{"formula": "1L-SnS (SnS-type)", "case": "at +4% biaxial strain, in a form that is relaxed from a start with the two planes slid opposite ways, and the metals close together between the chalcogens, on the polar form's lattice", "xc": "DFT-PBEsol", "remark": "not checked against measurements", "energy referenced to the polar state [meV per 4-atom cell]": 343.78}